Computed values

a Si dangling bond (backed by two Si and one O) with B in place of the Si near the interface of SiO2 on Si(001), 1.3 Å into the Si from interface 1; r2SCAN (remark: one site in one model; not checked against measurements); passivation reaction energy (negative if exothermic) exchanging atoms with α-rhombohedral B and Si (Fermi level at mid-gap of Si) -0.32 eV
substitutional B at a Si dangling-bond site with two C and one N back bonds near the nitrided SiO2/4H-SiC(11-20) interface, interface 1, 0.7 Å inside the 4H-SiC; HISS (remark: one site in one model; not checked against measurements); passivation reaction energy (negative if exothermic) exchanging atoms with α-rhombohedral B and Si (Fermi level at mid-gap of 4H-SiC) -0.31 eV